First-principles data

When a recoil event initiated on the oxygen sublattice of HfO2 (monoclinic baddeleyite structure, axes a < b < c, β = 99°, bonded to 3 Hf, 192-atom cell at 0 K, kicked about 3° off [010], 40° from pointing at a bonded neighbour, on a line that passes 1.2 Å from the O atom 2.5 Å ahead, one trajectory after a recoil of 22.6 eV) is calculated with DFT (r2SCAN) (remark: not checked against measurements), the trajectory maximum of E_pot − E_pot(perfect crystal) is 15.69 eV.
When an aluminum–carbon defect pair (Al_Si–C_Si) in quartz (SiO2) [P3221] (net spin 1 μB at charge 0 and 0 μB at charge -1) is calculated with hybrid DFT (HSE06) (remark: other motions may carry the capture; the carrier changes its orbital on the way; one vibration describes it poorly; such barriers missed their lab check, and real ones can be far lower), the Marcus electron-capture barrier, q = 0 is 1.82 eV.